First-principles data

* Si3Ge (P-4m2) with B on 0.521% of the Si sites (1.9×10²⁰ cm⁻³), ordered alloy, periodic array of neutral dopants, site beside 4 Si, at the undoped r2SCAN lattice, site symmetry -42m, no spin-orbit coupling: TASK on r²SCAN geometries (remark: not checked against measurements; another form is close in energy, and other methods may prefer it) Fermi level below the valence band edge (undoped host with as many holes in jellium) 0.138 eV